DFT results

When the etch step (*Si)Si(OH)3 + H2O(g) + H2O(g) → *SiH + H2O(g) + Si(OH)4(g) (H2O breaking the last Si-Si back bond, with a second H2O as the proton's relay; once the site has reacted with 2 H2O) on Si(111), with one H on each top Si atom (1.15 nm² cell) is calculated with transition-state theory on RPBE//r2SCAN+rVV10 (remark: r2SCAN+rVV10 missed its lab check on barriers), the log10 of the rate constant of crossing the barrier in s⁻¹ (from an intermediate, 25 °C) is -13.4, the log10 of the rate constant of crossing the barrier in s⁻¹ (from an intermediate, 250 °C) is -3.0 and the log10 of the rate constant of crossing the barrier in s⁻¹ (from an intermediate, 600 °C) is 2.5.